DFT results

Task: estimate the r²SCAN+D3(BJ) result for HfZrPt₂S₆Se₂ in Cm, no. 8.
Answer: average volume per atom 21.4 Å^3/atom

Task: estimate the rVV10 result for Sn₃S₅Se in P31m, no. 157 (biaxial ε_∥ = -0.75%, (0001) plane).
Answer: lowest optical-branch frequency at the BZ center (negative for an imaginary mode) 60.49 cm⁻¹

Task: estimate the rVV10 result for Sb₄Se₄I₃Cl in Cm, no. 8.
Answer: lowest optical-branch frequency at the BZ center (negative for an imaginary mode) 22.14 cm⁻¹

Q: What does DFT (PBEsol) give for SrSnF₆ in R3̄, no. 148 (remark: doubtful)?
A: The harmonic mean of the directional hole effective masses is 7.188 m0.

Task: estimate the DFT-LDA result for La₂P in I4₁/amd, no. 141.
Answer: density of states N(E) averaged over approximately E_F ± 0.2 eV 1.359 states/eV per atom

Task: estimate the DFT (PBEsol) result for Cs₂GeCl₅I in I4mm, no. 107 (biaxial ε_∥ = -0.75%, (110) plane).
Answer: lowest optical-branch frequency at the BZ center (negative for an imaginary mode) 35.67 cm⁻¹

Task: estimate the TM result for Sc4PdHg in P4/mmm.
Answer: E_form -0.39 eV per atom

Q: What does HSE06 hybrid DFT give for Ba2AgSb in R3m?
A: The theoretical E_g^dir is 1.127 eV.

Task: estimate the DFT (PBEsol) result for CsZn₂BO₃Cl₂ in R32, no. 155 (biaxial ε_∥ = -1.5%, (0001) plane).
Answer: lowest optical-branch frequency at the BZ center (negative for an imaginary mode) 33.54 cm⁻¹

Task: estimate the DFT (PBEsol) result for CaSn₃PbS₅ in Imm2, no. 44 (remark: doubtful: the cell and its end members may not have kept one structure).
Answer: ΔH_mix relative to CaPb₄S₅ (Immm) and CaSn₄S₅ (Immm) -0.313 meV atom⁻¹

Task: estimate the rVV10 result for Hf2VS2Se3Te in Cm.
Answer: E_form -0.95 eV per atom

Task: estimate the r2SCAN meta-GGA result for MnRuNiAl in F-43m (+0.75% uniaxial strain along [001]).
Answer: average volume per atom 12.7 Å^3/atom